Q: What does r2SCAN+rVV10 give for orthorhombic P2Si [Pbam, orthorhombic]?
A: The valence-band density-of-states effective mass is 1.4 m₀, the Nv at 300 K is 4e+19 per cm³ and the energy separation ΔE to the next valence band is 0.00 eV.

Task: estimate the r2SCAN+rVV10 result for C6H5CuOS [P212121, orthorhombic].
Answer: valence-band density-of-states effective mass 1.7 m₀, Nv at 300 K 5.7e+19 per cm³ and energy separation ΔE to the next valence band 0.00 eV

Task: estimate the r2SCAN+rVV10 result for In2Se5 [C2/c, monoclinic].
Answer: valence-band density-of-states effective mass 1.9 m₀, Nv at 300 K 6.4e+19 per cm³ and energy separation ΔE to the next valence band 0.00 eV

Task: estimate the r2SCAN+rVV10 result for Fr2LiAlP2 [Ibam].
Answer: valence-band density-of-states effective mass 5.1 m₀, Nv at 300 K 2.9e+20 per cm³ and energy separation ΔE to the next valence band 0.32 eV

Task: estimate the r2SCAN+rVV10 result for CuO3Se [P21/m, monoclinic].
Answer: valence-band density-of-states effective mass 5.8 m₀, Nv at 300 K 3.5e+20 per cm³ and VB1–VB2 splitting in the spin channel of the VBM 0.10 eV

Task: estimate the r2SCAN+rVV10 result for Br12Ca5Ge [C2/m, monoclinic].
Answer: valence-band density-of-states effective mass 6.8 m₀, Nv at 300 K 4.4e+20 per cm³ and energy separation ΔE to the next valence band 0.59 eV

Task: estimate the r2SCAN+rVV10 result for Cu2Se3Ti [P21/m, monoclinic].
Answer: valence-band density-of-states effective mass 3.0 m₀, Nv at 300 K 1.3e+20 per cm³ and energy separation ΔE to the next valence band 0.20 eV

Q: What does r2SCAN+rVV10 give for BiN3O9 [P21/c, monoclinic]?
A: The valence-band density-of-states effective mass is 9.6 m₀, the Nv at 300 K is 7.5e+20 per cm³ and the energy separation ΔE to the next valence band is 0.00 eV.

Task: estimate the r2SCAN+rVV10 result for Zn(H2PO2)2 [Pmma].
Answer: valence-band density-of-states effective mass 4.1 m₀, Nv at 300 K 2.1e+20 per cm³ and energy separation ΔE to the next valence band 0.00 eV

Task: estimate the r2SCAN+rVV10 result for LuPSe4 [P-1, triclinic].
Answer: valence-band density-of-states effective mass 2.4 m₀, Nv at 300 K 9.2e+19 per cm³ and energy separation ΔE to the next valence band 0.07 eV

Task: estimate the r2SCAN+U+rVV10 result for Cl6SnV2 [C2/m, monoclinic].
Answer: valence-band density-of-states effective mass 4.6 m₀, Nv at 300 K 2.5e+20 per cm³ and VB1–VB2 splitting in the spin channel of the VBM 0.27 eV

Q: What does r2SCAN+U+rVV10 give for Cl6NiPu [C2/m, monoclinic]?
A: The valence-band density-of-states effective mass is 4.2 m₀, the Nv at 300 K is 2.2e+20 per cm³ and the VB1–VB2 splitting in the spin channel of the VBM is 0.22 eV.

Q: What does r2SCAN+rVV10 give for H2ILiS [Pmma, orthorhombic]?
A: The valence-band density-of-states effective mass is 4.0 m₀, the Nv at 300 K is 2e+20 per cm³ and the energy separation ΔE to the next valence band is 0.00 eV.

Q: What does r2SCAN+rVV10 give for YAsSe4 [P-1]?
A: The valence-band density-of-states effective mass is 3.1 m₀, the Nv at 300 K is 1.4e+20 per cm³ and the energy separation ΔE to the next valence band is 0.20 eV.

Q: What does r2SCAN+rVV10 give for ErISe [Pmmn, orthorhombic]?
A: The valence-band density-of-states effective mass is 1.6 m₀, the Nv at 300 K is 5.2e+19 per cm³ and the energy separation ΔE to the next valence band is 0.00 eV.

Q: What does r2SCAN+rVV10 give for HfMnSe3 [Ama2, orthorhombic]?
A: The valence-band density-of-states effective mass is 1.7 m₀, the Nv at 300 K is 5.7e+19 per cm³ and the VB1–VB2 splitting in the spin channel of the VBM is 0.14 eV.

Q: What does r2SCAN+U+rVV10 give for CMnO7S [P21/m, monoclinic]?
A: The valence-band density-of-states effective mass is 13 m₀, the Nv at 300 K is 1.2e+21 per cm³ and the VB1–VB2 splitting in the spin channel of the VBM is 0.11 eV.

Q: What does r2SCAN+rVV10 give for BiBr3 [C2/m]?
A: The valence-band density-of-states effective mass is 3.1 m₀, the Nv at 300 K is 1.4e+20 per cm³ and the energy separation ΔE to the next valence band is 0.00 eV.

Q: What does r2SCAN+U+rVV10 give for FeI2 [C2/m, monoclinic]?
A: The valence-band density-of-states effective mass is 3.1 m₀, the Nv at 300 K is 1.4e+20 per cm³ and the VB1–VB2 splitting in the spin channel of the VBM is 0.05 eV.

Task: estimate the r2SCAN+rVV10 result for Hg3ZrS2Cl6 [P21/c].
Answer: valence-band density-of-states effective mass 4.8 m₀, Nv at 300 K 2.6e+20 per cm³ and energy separation ΔE to the next valence band 0.00 eV

Task: estimate the r2SCAN+rVV10 result for GePtS4 [C2/m, monoclinic].
Answer: valence-band density-of-states effective mass 1.7 m₀, Nv at 300 K 5.6e+19 per cm³ and energy separation ΔE to the next valence band 0.17 eV

Q: What does r2SCAN+rVV10 give for CaN2Cl2 [C2/m]?
A: The valence-band density-of-states effective mass is 14 m₀, the Nv at 300 K is 1.4e+21 per cm³ and the energy separation ΔE to the next valence band is 0.07 eV.

Q: What does r2SCAN+rVV10 give for C24H24O18Yb2 [P-1, triclinic]?
A: The valence-band density-of-states effective mass is 4.7 m₀, the Nv at 300 K is 2.5e+20 per cm³, the VB1–VB2 splitting in the spin channel of the VBM is 0.08 eV and the E_VBM − E_VBM(opposite spin) is 0.00 eV.

Q: What does r2SCAN+rVV10 give for C6H18CoHgN4S5Sb2 [P-1, triclinic]?
A: The valence-band density-of-states effective mass is 10 m₀, the Nv at 300 K is 8e+20 per cm³ and the VB1–VB2 splitting in the spin channel of the VBM is 0.06 eV.